DFT results

Task: estimate the vdW-DF-C09 result for CrSb<sub>3</sub>Se<sub>6</sub>S<sub>2</sub> (C2/m) (remark: doubtful: it includes the strain energy of another functional's geometry).
Answer: formation energy referenced to the R-3m phases of CrSb<sub>3</sub>S<sub>8</sub> and CrSb<sub>3</sub>Se<sub>8</sub> 2.496 meV/atom

Q: What does vdW-DF-C09 give for CrSb<sub>3</sub>SeS<sub>7</sub> (R3m) (remark: doubtful: it includes the strain energy of another functional's geometry)?
A: The formation energy referenced to the R-3m phases of CrSb<sub>3</sub>S<sub>8</sub> and CrSb<sub>3</sub>Se<sub>8</sub> is 1.581 meV/atom.